Calculated properties

We ran DFT-r2SCAN on TlBa₆Lu₂Ta₃O₁₈ (space group I4/m, tetragonal) and found that its theoretical density is 8.24 g/cm³ and its energy above the convex hull of competing phases is -1 meV per atom.